Calculated properties

[HSE06 on r2SCAN geometries] In-Zn-O in the amorphous phase (In:Zn at. ratio 1:1), O atom (bonded to 3 In and 1 Zn; 3.58 Å from the defect) at interstitial H (charge -1; as a hydroxyl; nearest metals In at 2.6 Å, In at 2.6 Å, Zn at 2.7 Å, In at 2.7 Å and In at 2.9 Å) (remark: such values missed their lab check; a learned potential made the glass; it may ionize in a larger cell; metals trap two of the electrons, and in HSE06 such forms are almost never as stable as charge +1): quadrupole coupling C_Q of ¹⁷O = -1.22 MHz